Simulation summary

Ga2Al2SbAs3 in Fmm2, +3.6% shear strain between [001] and [010]; PBEsol; average nearest-neighbor distance 2.478 Å; d_min(Al–first shell) 2.458 Å; longest center-to-vertex distance in the Al coordination polyhedron 2.624 Å